crystal  symmetry  theory  heat of formation [eV per atom]
Zr2SrBaO6  P4/mmm, No. 123  DFT-PBEsol  -3.4